Simulation summary

We ran rev-vdW-DF2//r²SCAN+rVV10 on the reaction OH(surface) + HBr(g) → Br(surface) + H2O(g) on rearranged hydroxylated hexagonal La2O3(0001) surface with OH groups, after substitution of Br for 7.5 OH per nm² (A = 1.20 nm² per surface cell) (remark: not checked against measurements; a rebuilt layer, which a real surface needn't reach) and found that its mean reaction energy (from zero up to this coverage) is -0.75 eV and its mean reaction energy (from 5.0 per nm² up to this coverage) is -0.62 eV. When RhF* → Rh* + F* on the Al,Rh-terminated (110) face of RhAl is calculated with optB88-vdW//rev-vdW-DF2 (remark: the same calculation in rev-vdW-DF2 missed its lab check), the activation barrier from the adsorbed reactant is 0.38 eV. When the H–H complex (H_i–H_i) in m-zirconia (C1-symmetric defect with net charge 0) is calculated with HSE06 at r²SCAN's lattice, the bond length H-H (at the defect) is 0.747 Å. We ran r²SCAN+rVV10 on monoclinic (P21/c) ZrO2 with uncompensated vacancies on 3.12% of the O sites (clamped to the polar phase's (001) plane at -2% biaxial strain, in its own lowest orientation, Zr32O62 cell) and found that its effective coordination number of Zr is 6.5, its mean bond length of Zr is 2.123 Å, its effective coordination number of O is 3.4 and its mean bond length of O is 2.122 Å. When a Zr dopant on a Mg site (Zr_Mg) in MgO (magnesium oxide) (defect charge +2, concentration 1e20 cm⁻³, carrier-phonon scattering not included) is calculated with PBEsol (partly with r²SCAN force constants) + T-matrix and Boltzmann transport (remark: the same calculation in r2SCAN missed its lab check on dopants that give free carriers; the defect's scattering is probably a little low), the reduction of the lattice thermal conductivity at 300 K is 28 % and the added thermal resistivity at 300 K is 7.1 m K/kW. When tBuOH adsorbed on bare Ge(100), with buckled dimers (p(2×2)) (molecular adsorbate, areal density 0.78 nm⁻²) is calculated with r²SCAN+rVV10, the net Bader charge on the adsorbate is 0.03 e and the vacuum level shift on adsorption is -0.90 eV. We ran transition-state theory on r²SCAN+rVV10 on the reaction Ru(tmm)(CO)3 → C7H5O3Ru* + H* (by C-H scission; Ru(tmm)(CO)3 = tricarbonyl(trimethylenemethane)ruthenium) at a full inhibitor layer of acetylacetone (enol) (bound by Hacac → C5H7O2* + ½ H2; 2.5 per nm²), less one molecule per cell, on clean Ru(0001) (surface cell area 1.57 nm², p = 10 Pa) (remark: not checked against measurements; from a constrained structure, not a true saddle; the rate leaves out the wait in a deeper state, so may be far too fast; the top may be a constrained point on the way into the layer; with estimated vibrations) and found that its log10 of the net rate per site in s⁻¹, ignoring competing reactions (150 °C) is 4.2, its log10 of the net rate per site in s⁻¹, ignoring competing reactions (250 °C) is 4.2 and its log10 of the net rate per site in s⁻¹, ignoring competing reactions (350 °C) is 4.0. We ran r²SCAN+rVV10 on one N2 molecule on free-standing monolayer 1H-MoS2 with one S vacancy in the upper face (remark: r2SCAN+rVV10 missed its lab check on the few such cases measured) and found that its adsorption energy (in its physisorption well on the upper side, negative if bound) is -0.147 eV. When a Rh interstitial (Rh_i) in 4H-silicon carbide (μ_tot(q = +1) = 2 μB, μ_tot(q = 0) = 1 μB, q = +1 in a metastable atomic configuration) is calculated with HISS (remark: this method missed its lab check), the transition level above valence band (+1/0) is 1.19 eV and the transition level below conduction band (+1/0) is 2.49 eV. When the reaction Hf* + 4 F* + SiBr4(g) → Hf vacancy + HfF3Br(g) + SiFBr3(g) at a top Hf atom (originally bonded to 6 F) on HfF4(100) surface (A = 1.52 nm² per surface cell) is calculated with ωB97M-V//r²SCAN+rVV10 (remark: r2SCAN+rVV10 missed its lab check on which materials etch), the overall reaction energy per atom removed is 3.33 eV. We ran r²SCAN+rVV10 on Al_5 supported on non-terminated Si(100) with a p(2×2) buckled-dimer structure (energetically preferred 3D or upright adsorption geometry) and found that its shortest Al-Al distance within the cluster is 2.52 Å, its shortest distance to a surface Si atom is 2.44 Å, its net Bader charge on the cluster is 3.45 e, its net Hirshfeld spin moment on the cluster is 0.5 μB and its adhesion energy against the free cluster frozen in this shape (positive if bound) is 9.79 eV. We ran rev-vdW-DF2 on Mo(CH3)Cl4 on Mo(111) (remark: some starts fell apart, so it may be short-lived) and found that its net Bader charge on the adsorbate is -1.59 e, its work function change on adsorption (one adsorbate per 1.2 nm²) is 0.32 eV and its highest harmonic wavenumber of the adsorbate is 3054 cm-1. When the first intermediate in the cleavage of the Si–O bond of the SiO2 cluster model Si(OSiH3)F2-OSiH3 by HF in aqueous solution (1 further explicit water, etchant at 1 mol/L, associative path; at this point: adduct) is calculated with ωB97M-V/SMD//B3LYP-D4, the Si-O Wiberg bond order (bond to the leaving group) is 0.60, the intrinsic atomic orbital charge on the central Si is 2.00 e and the intrinsic atomic orbital charge on the leaving O is -0.95 e. When an isolated pair of neutral Zn and Ag atoms (lowest electronic state found, positive if the Ag end is positive) is calculated with scalar-relativistic r²SCAN, the dipole moment (0.7 Å apart) is -1.24 D, the dipole moment (0.8 Å apart) is -0.91 D, the dipole moment (0.9 Å apart) is -0.11 D, the dipole moment (1 Å apart) is 0.25 D, the dipole moment (1.1 Å apart) is -0.06 D and the dipole moment (1.2 Å apart) is -0.45 D. When electron-impact ion-pair formation from gas-phase La(NH2)3 yielding La(NH2)2⁺ and NH2⁻ is calculated with CCSD(T)//ωB97X-D3(BJ) (remark: not checked against measurements), the thermochemical threshold energy at 0 K is 8.16 eV. When cubic RuAl (ruthenium aluminide) [Pm-3m] (under uniaxial tension along [110], all other stress components relaxed) is calculated with PBEsol (remark: the same calculation in r2SCAN missed its lab check; in r2SCAN an instability sets in before the peak), the ideal tensile strength (first peak of the true stress) is 38.1 GPa. We ran RPBE//rev-vdW-DF2 on SiHI/PtSi(011), Si-terminated, axes b < a < c (remark: the same calculation in rev-vdW-DF2 missed its lab check) and found that its formation energy (against SiH4(g), HI(g) and H2(g)) is -0.80 eV. We ran rev-vdW-DF2 on the band of the Si-O stretch of OH bonded to Si (mixed with the motion of the slab's own bonds; one mode per cell) at the reacting site after the step O-H* + SiMe3Cl → O-SiMe2Cl* + CH4 on alpha-cristobalite SiO2 (101) surface carrying 4.9 × 10¹⁴ single silanols/cm² (A_cell = 1.6 nm²) (remark: the product may have lower forms) and found that its mean length of the stretching bonds is 1.632 Å. We ran r2SCAN on tetragonal YCu2Si2 [I4/mmm] (remark: not checked against measurements) and found that its electron-phonon coupling constant λ is 0.225, its transport electron-phonon coupling constant λ_tr (along a) is 0.239, its transport electron-phonon coupling constant λ_tr (along c) is 0.231 and its logarithmic average phonon energy ω_log is 22.3 meV. When an adlayer of AlF on Al-terminated γ-TiAl(110) (1.37 nm² cell) is calculated with rev-vdW-DF2 (remark: not checked against measurements; lies above a mixture of thinner and denser layers in rev-vdW-DF2), the mean adsorption energy per adsorbate (negative if bound) (6.6 per nm²) is -2.03 eV. When interstitial H in a non-crystalline In-Ga-Zn mixed oxide (In:Ga:Zn = 2:2:1 by moles of metal) (charge +1, hydroxyl configuration, O coordinated to Ga at 1.82 Å and In at 2.13 Å, second-nearest O to H at 1.49 Å) is calculated with r2SCAN (remark: a learned potential made the glass; this method's wavenumbers just missed their lab check), the harmonic O-H stretch wavenumber is 2751 cm-1, the O-H bond length is 1.010 Å and the Bader charge of H is 0.62 e. We ran HSE06 on r²SCAN geometries on an O atom (bonded to 1 In and 3 Zn; 3.30 Å from the defect) at an O vacancy (charge +2; the missing O was bonded to 3 In and 1 Zn; nearest metals Zn at 1.7 Å, In at 2.6 Å, In at 2.7 Å, In at 2.8 Å and Zn at 3.2 Å) in amorphous In-Zn-O with In:Zn = 1:3 (remark: such values missed their lab check; a learned potential made the glass; includes a lasting rearrangement of the glass) and found that its quadrupole coupling C_Q of ¹⁷O is -2.28 MHz. When Ruddlesden-Popper Ba2ZrO4 ((001) film at +2% biaxial strain, space group P42/ncm, the ideal Ruddlesden-Popper cell's axes a ≤ b, single domain at 0 K and fixed strain) is calculated with LDA (remark: not checked against measurements), the permittivity between fields of ±1 MV/cm (normal to the film) is 17.7, the polarization induced by 1 MV/cm (normal to the film) is 1.48 μC/cm² and the energy density stored at 1 MV/cm (normal to the film) is 0.74 J/cm³. When two-step thermal ALD of Rh on Rh(111), with a [RhCl(PF3)2]2 dose followed by a Zn(C2H5)2 dose (doses: 10 Pa for 2 s then 100 Pa for 10 s, with 5 s purges) is calculated with a mean-field microkinetic model on r²SCAN+rVV10//rev-vdW-DF2 (worse than guessing on published processes) (remark: this model missed its lab check; saturation is unsure, as dense layers rebuild the surface; the slab's lower magnetic state isn't used; the cycles deposit an excess of the co-reactant's metal, with solid C favoured; the co-reactant alone keeps depositing its own metal; the outcome rests on a by-product's vapour pressure, which is very unsure), the net Rh growth per cycle (200 °C) is 0.00 atoms/nm². When the reactant complex of the gas-phase reaction Hf(N(CH3)2)3Cp + C6H5OH → Hf(OC6H5)(N(CH3)2)3 + CpH (singlet; second reactant: a molecular model of a phenolic hydroxyl; surface modeled: an oxidised carbon mask, or a resist) is calculated with ωB97X-D3(BJ), the Hf-C distance (bond that the reaction breaks) is 2.51 Å, the Hf-C Mayer bond order (bond that the reaction breaks) is 1.71, the H-O distance (bond that the reaction breaks) is 0.99 Å, the H-O Mayer bond order (bond that the reaction breaks) is 0.91, the Hf-O distance (bond that the reaction forms) is 3.95 Å and the Hf-O Mayer bond order (bond that the reaction forms) is 0.02. We ran HSE06 on Rh on C's site in C [Fd-3m] (charge +1) (remark: from a small supercell, whose images affect the defect strongly) and found that its on-site force constant of Rh (in any direction) is 45.6 eV/Å². We ran harmonic transition-state theory on rev-vdW-DF2 on the reaction HCl* → Cl* + H* on Si-terminated ZrSi2(021) (axes c < a < b) (remark: this method missed its lab check on barriers; the saddle is mainly another motion than the bond's breaking) and found that its log10 of the backward rate constant in s⁻¹ (300 °C, per site at unit coverages) is -3.5 and its log10 of the reaction probability per collision from the gas (300 °C) is -0.2. When the gas-phase dissociative ionization e⁻ + AlH2(OEt) → AlH(OEt) + H⁺ + 2 e⁻ is calculated with ωB97M-V//ωB97X-D3(BJ) (remark: not checked against measurements), the thermochemical threshold energy at 0 K is 17.10 eV. When SrCu2Si2 [I4/mmm] (r2SCAN structure) is calculated with r²SCAN + Boltzmann transport with a constant relaxation time (remark: this method missed its lab check on Hall coefficients for a constant mean free path), the ordinary weak-field Hall coefficient at 295 K (negative if electron-like) (field along a) is 0.722 ×10⁻¹⁰ m³/C, the ordinary weak-field Hall coefficient at 295 K (negative if electron-like) (field along c) is -0.056 ×10⁻¹⁰ m³/C and the ordinary weak-field Hall coefficient at 295 K (negative if electron-like) (averaged over directions) is 0.462 ×10⁻¹⁰ m³/C. We ran r²SCAN+rVV10 on rev-vdW-DF2 geometries on an ordered monolayer of the phosphonic acid C6H2F5O3P (R-PO(OH)2 → RPO3H* + H*, R = pentafluorophenyl, H* on a surface anion) on unmodified Cu2O (111) surface (coverage 3.23 molecules nm⁻², 2 per surface cell) (remark: this kind of calculation missed its lab check; such changes were mostly too negative; a non-stoichiometric surface may be more stable; includes a rearrangement of the surface) and found that its change in work function on coating (the step in the vacuum level, with no band bending) is 0.56 eV. We ran ωB97M-V//ωB97X-D3(BJ) on the gas-phase dissociation Cu(acac)(PF3)⁺ → Cu(PF3) + acac⁺ (rearranged) (acac: acetylacetonato) (remark: not checked against measurements) and found that its dissociation energy at 0 K is 4.88 eV. When the gas-phase silylation Rh(EtCp)(CO)2 + SiH4 → Rh(SiH3)(CO)2 + EtCpH (EtCpH: 1-ethylcyclopentadiene) is calculated with ωB97X-D3(BJ), the reaction entropy at 298 K and 1 bar is 52.1 J/(mol K) and the zero-point contribution to the reaction enthalpy is 5.1 kJ/mol.